Formula  Symmetry  Method  Mean electron mass [m_e]
Cu2InGaO4  P2/m  LDA  0.48
trirubidium arsenate  P6$_3$  PBEsol  0.56
CsNaTe  P-6m2  r2SCAN  0.27
PbZn$_3$S$_4$  P$\bar{4}$3m  PBEsol+D3(BJ)  0.33
RbPbH2  C2  PBEsol  0.35
NaLi$_3$H$_4$Se$_4$  C2  r2SCAN  0.40
CdCu$_2$SiSe$_4$  I$\bar{4}$2m  r2SCAN  0.11
AgGeNS  C2/c  PBEsol  0.32
Sr$_2$GeI$_6$  R$\bar{3}$m  HSE06+D3(BJ)  0.37
Ag$_2$CaPbCl$_6$  R3  r2SCAN+rVV10  1.38
CsBaBr$_3$  R$\bar{3}$c  optB88-vdW  0.40
kesterite CdAg$_2$SnS$_4$  -  OFR2  0.10